At the HISS level, a (100) slab of orthorhombic MgSnN$_{2}$ (5.9 Å film) (remark: doubtful: it includes the strain energy of another functional's geometry) shows a surface energy γ of 1.8 J/m2.

At the r²SCAN+SOC level, a (10$\bar{1}$0) slab of Hf$_{2}$ZnC (P6$_{3}$/mmc, #194) (14.0 Å film) (remark: doubtful: it includes the strain energy of another functional's geometry) shows a surface energy γ of 2.2 J/m2.

According to rev-vdW-DF2, a (110) slab of VRuCoGa (P4mm, #99) (8.4 Å film) (remark: doubtful: it includes the strain energy of another functional's geometry) has a surface energy γ of 1.9 J/m2.

At the r²SCAN+SOC level, a (001) slab of ZrTaSi (I4/mmm, #139) (21.9 Å film) shows a surface energy γ of 1.9 J/m2.

According to PET-OMAD-S (machine-learned potential), a (100) slab of α-YSF (20.5 Å film) has a surface energy γ of 0.9 J/m2.

At the PET-OMat-S (machine-learned potential) level, a (010) slab of ZnVO$_{3}$ (Cmcm, #63) (20.3 Å film) shows a surface energy γ of 0.7 J/m2.

According to PET-OMAD-S (machine-learned potential), a (110) slab of MoPd$_{8}$ (I4/mmm, #139) (5.8 Å film) has a surface energy γ of 1.7 J/m2.

At the PBEsol level, the (100) surface of Mg2HgZnSe4 (I-42m) (11.9 Å film) shows a surface energy γ of 0.8 J/m2.

At the r2SCAN level, the (100) surface of Cd4HgTe5 (I-4m2) (6.9 Å film) shows a surface energy γ of 0.3 J/m2.

According to PET-OMat-S (machine-learned potential), a (001) slab of AuAg$_{3}$ (Cmcm, #63) (9.4 Å film) has a surface energy γ of 0.7 J/m2.

At the PET-MAD-S 1.6 (machine-learned potential) level, the (11-20) surface of PdAuSnBi (P3m1) (6.4 Å film) shows a surface energy γ of 0.7 J/m2.

At the r2SCAN level, the (100) surface of InGa2AsSb2 (Imm2) (8.6 Å film) shows a surface energy γ of 0.5 J/m2.